| Formula | Symmetry | System | Method | a [Å] | Lattice parameter b [Å] | Unit-cell edge length c [Å] | Mass per unit volume [g cm⁻³] | avg. NN distance rNN [Å] | Distance from tellurium to the closest atom in its first coordination shell [Å] |
|---|---|---|---|---|---|---|---|---|---|
| Sn4Ge2Se3Te3 | P2/m | at p = 4 GPa | DFT (r2SCAN) | 7.257 | 4.194 | 10.32 | 6.555 | 2.943 | 2.870 |